crystal  space group  method  result
BaZn$_{5}$  P6/mmm  r2SCAN  Ba 5d partial density of states at the Fermi level per eV per Ba atom 0.86; Zn 3d partial density of states at the Fermi level per eV per Zn atom 0.007
ScCr$_{4}$Al$_{8}$  I4/mmm  r2SCAN  Sc 3d partial density of states at the Fermi level per eV per Sc atom 0.62; Cr 3d partial density of states at the Fermi level per eV per Cr atom 0.45; Al 3p partial density of states at the Fermi level per eV per Al atom 0.16
MgFeB$_{4}$  Cmmm  r2SCAN  Fe 3d partial density of states at the Fermi level per eV per Fe atom 0.069; B 2p partial density of states at the Fermi level per eV per B atom 0.009
NiRh4ZnIn2  P4/mmm  r2SCAN  Ni 3d partial density of states at the Fermi level per eV per Ni atom 1.19; Rh 4d partial density of states at the Fermi level per eV per Rh atom 0.41; Zn 3d partial density of states at the Fermi level per eV per Zn atom 0.007; In 5s partial density of states at the Fermi level per eV per In atom 0.023; In 5p partial density of states at the Fermi level per eV per In atom 0.10
Sr2PdSb3  Pmm2  r2SCAN+rVV10  Sr 4d partial density of states at the Fermi level per eV per Sr atom 0.16; Pd 4d partial density of states at the Fermi level per eV per Pd atom 0.16; Sb 5s partial density of states at the Fermi level per eV per Sb atom 0.065; Sb 5p partial density of states at the Fermi level per eV per Sb atom 0.37
ZnInP  R$\bar{3}$m  r2SCAN  Zn 3d partial density of states at the Fermi level per eV per Zn atom 0.005; In 5s partial density of states at the Fermi level per eV per In atom 0.13; In 5p partial density of states at the Fermi level per eV per In atom 0.21; P 3p partial density of states at the Fermi level per eV per P atom 0.11
Gd3Zn11  Immm  r2SCAN  Gd 5d partial density of states at the Fermi level per eV per Gd atom 1.00; Gd 4f partial density of states at the Fermi level per eV per Gd atom 0.047; Zn 3d partial density of states at the Fermi level per eV per Zn atom 0.009
YPt$_{2}$O$_{6}$  P$\bar{3}$1m  r2SCAN  Y 4d partial density of states at the Fermi level per eV per Y atom 0.054; Pt 5d partial density of states at the Fermi level per eV per Pt atom 0.95; O 2p partial density of states at the Fermi level per eV per O atom 0.51